substitutional B at a Si dangling-bond site back-bonded to three N atoms near the SiO2/Si3N4 interface, 2.0 Å from interface 1 on the amorphous Si3N4 side by HISS (remark: one site in one model; not checked against measurements) => passivation reaction energy (negative if exothermic) exchanging atoms with α-rhombohedral B and Si (Fermi level at mid-gap of amorphous Si3N4) -1.14 eV
Si dangling bond (backed by three O) with B in place of the Si near the interface of SiO2 on Si(001), 3.1 Å from interface 1 on the amorphous SiO2 side by r2SCAN (remark: one site in one model; not checked against measurements) => passivation reaction energy (negative if exothermic) exchanging atoms with α-rhombohedral B and Si (Fermi level at mid-gap of Si) -1.13 eV